Calculations on vanadium cobalt arsenide (VCoAs) in F-43m, cubic with r2SCAN yield a theoretical density of 7.35 g/cm3, a decomposition energy ΔEd (compound minus competing phases) of 69 meV atom⁻¹, a cohesive energy of 4.46 eV/atom and a D(EF) of 0.80 per eV per atom.

With r2SCAN, we obtain for Al4As2GeSe in I-4, tetragonal a theoretical density of 3.65 g/cm3, a decomposition energy ΔEd (compound minus competing phases) of 12 meV atom⁻¹ and a cohesive energy of 3.84 eV/atom.